First-principles data

## a-In-Zn-O (cation ratio In:Zn = 1:1), Zn atom (bonded to 5 O; 3.73 Å from the defect) at an O vacancy (charge +2; the missing O was bonded to 3 In and 1 Zn; nearest metals Zn at 2.1 Å, In at 2.4 Å, In at 2.6 Å, In at 2.7 Å and Zn at 2.8 Å)
r²SCAN results
remark: not checked against measurements; a learned potential made the glass; without the cell's charged background, about 0.2 eV higher per unit of positive charge; with the core hole its sign may differ
initial-state ΔBE(Zn 1s) vs. the Zn mean in the defect-free film: 0.25 eV
initial-state zinc 1s core-electron binding energy minus that of the same atom without the defect: 0.22 eV

## amorphous In-Ga-Zn-O (In:Ga:Zn = 2:2:1), Zn atom (bonded to 5 O; 3.58 Å from the defect) at interstitial H (charge -1; as a hydroxyl; nearest metals Zn at 2.5 Å, In at 2.6 Å, In at 2.6 Å, Zn at 2.9 Å and Ga at 3.0 Å)
r²SCAN results
remark: not checked against measurements; a learned potential made the glass; metals trap two of the electrons, and in HSE06 such forms are almost never as stable as charge +1; includes a lasting rearrangement of the glass; without the cell's charged background, about 0.2 eV higher per unit of positive charge; with the core hole its sign may differ
initial-state ΔBE(Zn 1s) vs. the Zn mean in the defect-free film: -0.37 eV
initial-state zinc 1s core-electron binding energy minus that of the same atom without the defect: 0.04 eV

## InGaZnO₄ (amorphous, quench rate = 3 K/ps), Zn atom (bonded to 4 O; 3.31 Å from the defect) at interstitial H (charge -1; as H on metal; nearest metals Ga at 1.6 Å, In at 2.1 Å, Zn at 2.6 Å, Zn at 3.2 Å and Zn at 3.3 Å)
r²SCAN results
remark: not checked against measurements; a learned potential made the glass; usually not the lowest form at this charge; includes a lasting rearrangement of the glass; without the cell's charged background, about 0.2 eV higher per unit of positive charge; with the core hole its sign may differ
initial-state ΔBE(Zn 1s) vs. the Zn mean in the defect-free film: -0.27 eV
initial-state zinc 1s core-electron binding energy minus that of the same atom without the defect: 0.04 eV

## amorphous In-Ga-Zn-O (In:Ga:Zn = 4:2:3), Zn atom (bonded to 4 O; 2.90 Å from the defect) at interstitial H (charge -1; as a hydroxyl; nearest metals Zn at 2.5 Å, In at 2.5 Å, In at 2.5 Å, In at 2.7 Å and Zn at 2.9 Å)
r²SCAN results
remark: not checked against measurements; a learned potential made the glass; it may ionize in a larger cell; metals trap two of the electrons, and in HSE06 such forms are almost never as stable as charge +1; without the cell's charged background, about 0.2 eV higher per unit of positive charge; with the core hole its sign may differ
initial-state ΔBE(Zn 1s) vs. the Zn mean in the defect-free film: 0.00 eV
initial-state zinc 1s core-electron binding energy minus that of the same atom without the defect: -0.30 eV

## amorphous In-Ga-Zn oxide (In:Ga:Zn = 2:1:1), Zn atom (bonded to 4 O; 3.44 Å from the defect) at an O vacancy holding one H (charge -1; as H on metal; the missing O was bonded to 1 Ga and 2 Zn; nearest metals Zn at 1.6 Å, Ga at 1.6 Å, Zn at 2.2 Å, Zn at 2.6 Å and In at 3.3 Å)
r²SCAN results
remark: not checked against measurements; a learned potential made the glass; the structure isn't a minimum in HSE06; it may ionize in a larger cell; metals trap two of the electrons, and in HSE06 such forms are almost never as stable as charge +1; without the cell's charged background, about 0.2 eV higher per unit of positive charge; with the core hole its sign may differ
initial-state ΔBE(Zn 1s) vs. the Zn mean in the defect-free film: -0.33 eV
initial-state zinc 1s core-electron binding energy minus that of the same atom without the defect: 0.03 eV

## a-In-Zn-O (cation ratio In:Zn = 1:3), Zn atom (bonded to 3 O; to 4 O without the defect; 1.50 Å from the defect) at an O vacancy (charge 0; the missing O was bonded to 2 In and 2 Zn; nearest metals Zn at 1.5 Å, In at 1.9 Å, In at 2.4 Å, Zn at 2.6 Å and Zn at 3.0 Å)
r²SCAN results
remark: not checked against measurements; a learned potential made the glass; it may ionize in a larger cell; includes a lasting rearrangement of the glass; with the core hole its sign may differ
initial-state ΔBE(Zn 1s) vs. the Zn mean in the defect-free film: 0.51 eV
initial-state zinc 1s core-electron binding energy minus that of the same atom without the defect: 0.42 eV

## a-Ga-Zn-O (cation ratio Ga:Zn = 2:1), Zn atom (bonded to 4 O; 2.88 Å from the defect) at interstitial H (charge +1; as a hydroxyl; nearest metals Zn at 2.2 Å, Zn at 2.4 Å, Zn at 2.5 Å, Ga at 2.7 Å and Zn at 2.9 Å)
r²SCAN results
remark: not checked against measurements; a learned potential made the glass; without the cell's charged background, about 0.2 eV higher per unit of positive charge; with the core hole its sign may differ
initial-state ΔBE(Zn 1s) vs. the Zn mean in the defect-free film: 0.04 eV
initial-state zinc 1s core-electron binding energy minus that of the same atom without the defect: 0.29 eV

## amorphous In-Ga-Zn-O (In:Ga:Zn = 3:1:2), Zn atom (bonded to 4 O; 3.71 Å from the defect) at interstitial H (charge -1; as H on metal; nearest metals Zn at 1.7 Å, In at 2.0 Å, Ga at 2.9 Å, Zn at 2.9 Å and Zn at 3.2 Å)
r²SCAN results
remark: not checked against measurements; a learned potential made the glass; usually not the lowest form at this charge; without the cell's charged background, about 0.2 eV higher per unit of positive charge; with the core hole its sign may differ
initial-state ΔBE(Zn 1s) vs. the Zn mean in the defect-free film: -0.01 eV
initial-state zinc 1s core-electron binding energy minus that of the same atom without the defect: 0.16 eV

## amorphous In-Ga-Zn-O (In:Ga:Zn = 5:1:6), Zn atom (neighbours O at 1.89, 1.91, 1.96 and 2.13 Å; nearest metal Zn at 2.74 Å; 2.26 Å from the defect) at interstitial H (charge +1; as a hydroxyl; nearest metals Zn at 2.2 Å, Zn at 2.3 Å, Zn at 2.4 Å, In at 2.8 Å and In at 2.9 Å)
r²SCAN results
remark: not checked against measurements; a learned potential made the glass; without the cell's charged background, about 0.2 eV higher per unit of positive charge; with the core hole its sign may differ
initial-state ΔBE(Zn 1s) vs. the Zn mean in the defect-free film: 0.22 eV
initial-state zinc 1s core-electron binding energy minus that of the same atom without the defect: 0.56 eV

## amorphous In-Ga-Zn-O (In:Ga:Zn = 1:3:2), Zn atom (bonded to 5 O; 3.73 Å from the defect) at interstitial H (charge -1; as a hydroxyl; nearest metals Ga at 2.4 Å, Zn at 2.6 Å, In at 2.9 Å, Zn at 3.0 Å and Zn at 3.0 Å)
r²SCAN results
remark: not checked against measurements; a learned potential made the glass; metals trap two of the electrons, and in HSE06 such forms are almost never as stable as charge +1; includes a lasting rearrangement of the glass; without the cell's charged background, about 0.2 eV higher per unit of positive charge; with the core hole its sign may differ
initial-state ΔBE(Zn 1s) vs. the Zn mean in the defect-free film: -0.38 eV
initial-state zinc 1s core-electron binding energy minus that of the same atom without the defect: -0.21 eV

## amorphous In-Ga-Zn-O (In:Ga:Zn = 1:1:2), Zn atom (bonded to 4 O; 3.81 Å from the defect) at an O vacancy holding one H (charge -1; as H on metal; the missing O was bonded to 3 In and 1 Zn; nearest metals Zn at 1.9 Å, In at 2.2 Å, In at 2.6 Å, In at 3.1 Å and Zn at 3.7 Å)
r²SCAN results
remark: not checked against measurements; a learned potential made the glass; metals trap two of the electrons, and in HSE06 such forms are almost never as stable as charge +1; includes a lasting rearrangement of the glass; without the cell's charged background, about 0.2 eV higher per unit of positive charge; with the core hole its sign may differ
initial-state ΔBE(Zn 1s) vs. the Zn mean in the defect-free film: -0.16 eV
initial-state zinc 1s core-electron binding energy minus that of the same atom without the defect: -0.21 eV

## amorphous In-Ga-Zn-O (In:Ga:Zn = 1:1:4), Zn atom (bonded to 4 O; 3.20 Å from the defect) at interstitial H (charge -1; as a hydroxyl; nearest metals In at 2.5 Å, Zn at 2.7 Å, Zn at 2.7 Å, Zn at 2.7 Å and Zn at 2.7 Å)
r²SCAN results
remark: not checked against measurements; a learned potential made the glass; metals trap two of the electrons, and in HSE06 such forms are almost never as stable as charge +1; includes a lasting rearrangement of the glass; without the cell's charged background, about 0.2 eV higher per unit of positive charge; with the core hole its sign may differ
initial-state ΔBE(Zn 1s) vs. the Zn mean in the defect-free film: -0.43 eV
initial-state zinc 1s core-electron binding energy minus that of the same atom without the defect: -0.15 eV